DFT results

* the reaction Mo(NH3)Br3* → Mo(NH2)Br3* + H* on Mo/N-terminated β-Mo2N(001): RPBE//rev-vdW-DF2 (remark: the barrier may be far too high, as the path may not begin at the reactant's lowest pose) reaction barrier measured from the adsorbed reactant 0.86 eV
* the reaction SiH3OCH(CH2N(CH3)2)(CH3)* → SiH2OCH(CH2N(CH3)2)(CH3)* + H* on Si-terminated NiSi2(111): r2SCAN+rVV10//rev-vdW-DF2 (remark: the same calculation in rev-vdW-DF2 missed its lab check; it probably has a faster way to split) reaction barrier measured from the adsorbed reactant 0.74 eV, transition-state energy relative to the gas-phase reactant -0.25 eV
* reaction Ru(C2H5)Cp(CO)* → Ru(C2H5)(Cp)* + CO* on Ru(10-15): rev-vdW-DF2 (remark: this method missed its lab check; the barrier may be far too high, as the path may not begin at the reactant's lowest pose) reaction barrier measured from the adsorbed reactant 0.54 eV
* the reaction CHCCH* → CHCC* + H* on Mo(321): rev-vdW-DF2 (remark: this method missed its lab check) reaction barrier measured from the adsorbed reactant 0.64 eV
* dissociation of adsorbed CH3OH into adsorbed CH2OH and H on Rh(211): optB88-vdW//rev-vdW-DF2 (remark: the same calculation in rev-vdW-DF2 missed its lab check) reaction barrier measured from the adsorbed reactant 0.57 eV, transition-state energy relative to the gas-phase reactant -0.28 eV
* the reaction Ti(N(CH3)2)Cl2* → Ti(N(CH3)2)Cl* + Cl* on Al-terminated γ-TiAl(110): r2SCAN+rVV10//rev-vdW-DF2 (remark: the same calculation in rev-vdW-DF2 missed its lab check; the energy of spin polarization is rev-vdW-DF2's; the slab's lower magnetic state isn't used) reaction barrier measured from the adsorbed reactant 0.59 eV
* reaction cyclo[CH2CH2CH2CH2CH2]* → cyclo[CH2CH2CH2CH2CH]* + H* on Si-terminated ZrSi2(021) (axes c < a < b): RPBE//rev-vdW-DF2 (remark: the barrier may be too low, as DFT didn't follow the whole path; the reactant is unbound in this method, so this means little) reaction barrier measured from the adsorbed reactant 1.45 eV
* reaction CH* → C* + H* on Ni/Si-terminated NiSi(010) (axes b < a < c): rev-vdW-DF2 (remark: this method missed its lab check) reaction barrier measured from the adsorbed reactant 0.96 eV
* elementary step *Al(N(CH3)2)(acac) → *Al(N(CH3)2) + *acac on the Al/Sc termination of Al3Sc(111), acac: acetylacetonate: rev-vdW-DF2 (remark: this method missed its lab check; DFT didn't follow the whole path) reaction barrier measured from the adsorbed reactant 0.95 eV
* the reaction cyclo[CH2CH2CH2CHCH]* → cyclo[CH2CH2CHCHCH]* + H* on Al/Rh-terminated RhAl(110): rev-vdW-DF2 (remark: this method missed its lab check) reaction barrier measured from the adsorbed reactant 0.80 eV, transition-state energy relative to the gas-phase reactant -0.40 eV
* reaction NbH3(cyclo[CCHCHCHCH])(Cp)* → NbH3(Cp)* + cyclo[CCHCHCHCH]* on Si-terminated NbSi2(10-12): RPBE//rev-vdW-DF2 reaction barrier measured from the adsorbed reactant 0.94 eV
* surface step Ta(CH2)(ads) → Ta(ads) + CH2(ads) on Al3Ta(110) with Al termination: r2SCAN+rVV10//rev-vdW-DF2 (remark: the same calculation in rev-vdW-DF2 missed its lab check; the saddle has no imaginary mode on a rigid slab) reaction barrier measured from the adsorbed reactant 1.55 eV
* the reaction cyclo[CH(SiCl3)CHCHCHCH]* → (Cp)* + SiCl3* on Co/Si-terminated CoSi2(110): r2SCAN+rVV10//rev-vdW-DF2 (remark: the same calculation in rev-vdW-DF2 missed its lab check) reaction barrier measured from the adsorbed reactant 1.98 eV, transition-state energy relative to the gas-phase reactant 0.18 eV
* elementary step SiBr2Cl* + * → SiBrCl* + Br* on C54-TiSi2(111) with Si termination: RPBE//rev-vdW-DF2 reaction barrier measured from the adsorbed reactant 0.05 eV
* reaction Ru(dmbd)(CO)* → Ru(CO)* + dmbd* on Ru/Si-terminated CsCl-type RuSi(110), dmbd: 2,3-dimethylbutadiene: rev-vdW-DF2 (remark: this method missed its lab check) reaction barrier measured from the adsorbed reactant 1.95 eV
* the reaction SiH2OC(CH3)(CHC(CH3)(O))* → SiHOC(CH3)(CHC(CH3)(O))* + H* on Ir(211): optB88-vdW//rev-vdW-DF2 (remark: the same calculation in rev-vdW-DF2 missed its lab check; a pose with a barely broken bond is lower; the saddle is mainly another motion than the bond's breaking) reaction barrier measured from the adsorbed reactant 0.25 eV
* CH2NCH(ads) → CH2NC(ads) + H(ads) on Si-terminated IrSi(011) (axes b < a < c): r2SCAN+rVV10//rev-vdW-DF2 (remark: the same calculation in rev-vdW-DF2 missed its lab check) reaction barrier measured from the adsorbed reactant 0.79 eV
* reaction SiClI3(a) → SiClI2(a) + I(a) on δ-Ni2Si(100), Ni termination, b < a < c axis convention: RPBE//rev-vdW-DF2 (remark: the saddle has no imaginary mode on a rigid slab; the barrier may be too low, as DFT didn't follow the whole path; the saddle is mainly another motion than the bond's breaking) reaction barrier measured from the adsorbed reactant 0.06 eV, transition-state energy relative to the gas-phase reactant -0.49 eV
* reaction Al(CH3CH(CH2)CH3)(EtCp)* → Al(CH3CH(CH2)CH3)* + (EtCp)* on Al/Co-terminated CoAl(110): rev-vdW-DF2 (remark: this method missed its lab check; the program warned about an electronic state) reaction barrier measured from the adsorbed reactant 0.46 eV
* the reaction CH3CHCH3* → CH3CCH3* + H* on Al-terminated Al3Ti(110): rev-vdW-DF2 (remark: this method missed its lab check) reaction barrier measured from the adsorbed reactant 1.40 eV
* the reaction CH3CHCH* → CH2CHCH* + H* on N/Ti-terminated TiN(100): rev-vdW-DF2 (remark: this method missed its lab check) reaction barrier measured from the adsorbed reactant 1.32 eV
* SiHCl_ads → SiCl_ads + H_ads on silicon-terminated tetragonal MoSi2(112): r2SCAN+rVV10//rev-vdW-DF2 (remark: the same calculation in rev-vdW-DF2 missed its lab check; the barrier may be too low, as DFT didn't follow the whole path) reaction barrier measured from the adsorbed reactant 0.69 eV
* Ir(CH2CHCH2)2(CH2CHCH)(ads) → Ir(CH2CHCH2)2(ads) + CH2CHCH(ads) on mixed-terminated (Al/Ir) IrAl(110): optB88-vdW//rev-vdW-DF2 (remark: the same calculation in rev-vdW-DF2 missed its lab check) reaction barrier measured from the adsorbed reactant 0.51 eV
* the reaction CH2CHCH2* → CH2CHCH* + H* on Si-terminated MnP-type RhSi(011) (axes b < a < c): RPBE//rev-vdW-DF2 reaction barrier measured from the adsorbed reactant 0.99 eV
* reaction Ta(N(CH3)2)5(NH)* → Ta(N(CH3)2)5* + NH* on N-terminated ε-TaN(10-11): r2SCAN+rVV10//rev-vdW-DF2 (remark: the same calculation in rev-vdW-DF2 missed its lab check) reaction barrier measured from the adsorbed reactant 0.41 eV
* dissociation of adsorbed CH2C(O)CHC(O)CHO into adsorbed CH2C(O)CHC(O)CO and H on Cu(111): optB88-vdW//rev-vdW-DF2 (remark: the same calculation in rev-vdW-DF2 missed its lab check) reaction barrier measured from the adsorbed reactant 0.97 eV